According to RPBE//rev-vdW-DF2, Nb3B2 (P4/mbm) (remark: not checked against measurements) has a ΔHf(298 K), harmonic approximation of -0.665 eV atom⁻¹.
At the optB88-vdW//rev-vdW-DF2 level, ε-zirconium dihydride (remark: not checked against measurements) shows a ΔfH at T = 298 K, harmonic, referenced to Zr(s) + H₂(g) at p(H₂) = 1 bar of -0.578 eV atom⁻¹.
At the r2SCAN+rVV10//rev-vdW-DF2 level, Sc₇P₃ (P6₃mc) (remark: not checked against measurements; counts from a magnetic state of an element, which rev-vdW-DF2 finds nonmagnetic) shows an enthalpy of formation at 298 K from solid Sc and black phosphorus (harmonic approximation) of -1.088 eV atom⁻¹.
According to r2SCAN+rVV10//rev-vdW-DF2, AlB2-type zirconium diboride (remark: not checked against measurements) has a ΔHf(298 K), harmonic approximation of -1.098 eV atom⁻¹.
At the RPBE//rev-vdW-DF2 level, B6C (Cmcm) (remark: not checked against measurements) shows a ΔHf(298 K), harmonic approximation of -0.037 eV atom⁻¹.
According to optB88-vdW//rev-vdW-DF2, tungsten(III) chloride (R-3) (remark: not checked against measurements; has imaginary modes; open d shells are described poorly without a U) has a ΔfH at T = 298 K, harmonic, referenced to W(s) + Cl₂(g) at p(Cl₂) = 1 bar of -1.006 eV atom⁻¹.
According to optB88-vdW//rev-vdW-DF2, NiAs-type vanadium phosphide (P6₃/mmc) (remark: not checked against measurements) has an enthalpy of formation at 298 K from solid V and black phosphorus (harmonic approximation) of -0.809 eV atom⁻¹.
According to optB88-vdW//rev-vdW-DF2, Mo₄P₃ (Pnma) (remark: not checked against measurements) has an enthalpy of formation at 298 K from solid Mo and black phosphorus (harmonic approximation) of -0.522 eV atom⁻¹.
According to rev-vdW-DF2, anti-NiAs-type niobium mononitride (remark: not checked against measurements) has a ΔfH at T = 298 K, harmonic, referenced to Nb(s) + N₂(g) at p(N₂) = 1 bar of -1.290 eV atom⁻¹.
According to RPBE//rev-vdW-DF2, RhF5 (P21/c) (remark: not checked against measurements; open d shells are described poorly without a U) has a ΔfH at T = 298 K, harmonic, referenced to Rh(s) + F₂(g) at p(F₂) = 1 bar of -1.266 eV atom⁻¹.
According to RPBE//rev-vdW-DF2, Sc2C3 (I-43d) (remark: not checked against measurements; has imaginary modes) has a ΔHf(298 K), harmonic approximation of -0.284 eV atom⁻¹.
At the optB88-vdW//rev-vdW-DF2 level, cubic tantalum monocarbide (remark: not checked against measurements) shows a ΔHf(298 K), harmonic approximation of -0.675 eV atom⁻¹.